[r2SCAN+rVV10] α-cristobalite SiO2(101) with 4.9 single silanols per nm², band of the symmetric C-H stretch of CH2 bonded to C and Zn (one mode per cell) at the reacting site after the step O-SiMe3* + ZnEt2 → O-ZnEt* + SiMe3Et (earlier: SiMe3(NMe2) binds at O-H and loses NMe2 as HNMe2), 1.6 nm² cell (remark: not checked against measurements; the product may have lower forms): IR intensity per cell with the field normal to the surface = 6.9 km/mol